DFT results

compound  space group  case  theory  remark  surface energy per unit area [J/m2]
Ba3TiTa4O15(010) slab  Pc  -  r2SCAN  -  1.31
Hg4Te3S(001) slab  P-4m2  -  r2SCAN  -  0.13
Cs4P2Se9(11-1) slab  C2/c  -  r2SCAN  -  0.17
TiWTc  Cmcm  (021) surface  r2SCAN  -  3.39
CuIn5S8  F-43m  (310) surface  r2SCAN  perhaps lowered by a distortion  0.46
Sr2AlSbO6(100) slab  I4/m  -  r2SCAN+rVV10  -  1.85
Zn2Si2SbAs3(001) slab  C2  -  r2SCAN  may be polar  0.86
ZnIn2GeAs4(101) slab  I-42m  -  r2SCAN+rVV10  -  0.82
V3MoO6(10-14) slab  R3  -  r2SCAN  -  1.68
Ba2Ru3O8  C2/m  (111) surface  r2SCAN  -  0.81
β-NaFeO2-type MgSiN2(110) slab  -  -  r2SCAN+rVV10  -  2.34
LuInO3(0001) slab  R-3  -  r2SCAN  -  1.36
AgIn3P2Te2(001) slab  P-4m2  -  r2SCAN+rVV10  may be polar  0.91
Nb2O3  C2/c  (201) surface  r2SCAN  -  1.70
Ba3(BO3)As  P63/mmc  (10-13) surface  r2SCAN+rVV10  may be polar  0.84
GaAlCl4  P21/c  (102) surface  r2SCAN  -  0.06